Task: estimate the PBEsol result for neutral zinc on the gallium site (Zn_Ga) in hexagonal Mg10Zn3Ga3 (space group No. 189) (supercell of 32 atoms).
Answer: density of states within about 0.4 eV of the Fermi energy 0.376 states/eV per atom

Task: estimate the optB86b-vdW result for rhombohedral Co2PdNi5 (space group No. 160).
Answer: density of states within about 0.4 eV of the Fermi energy 1.375 states/eV per atom, spin polarization near E_F -62.96 % and maximum site-projected spin moment 1.712 μB